- tantalum disulphide (TaS2), 2D form, strained +2% along both in-plane axes: DFT (PBE) average distance from each atom to its closest neighbor 2.500 Å, thickness t measured between outermost atomic centres 3.087 Å, distance from tantalum to the closest atom in its first coordination shell 2.500 Å, maximum first-shell bond length around tantalum 2.500 Å
- SiGe in P3m1: DFT-LDA lowest optical phonon frequency at Γ (imaginary shown as negative) 63.64 1/cm
- ordered TiSi0.5Ge1.5 in C2, -1% [001] uniaxial strain: DFT (PBEsol) DOS near EF (about ±0.2 eV) 0.360 states/eV per atom
- W2MoSi6 in C222, -0.5% biaxial strain in the (001) plane: DFT (PBEsol) lowest optical phonon frequency at Γ (imaginary shown as negative) 156.5 1/cm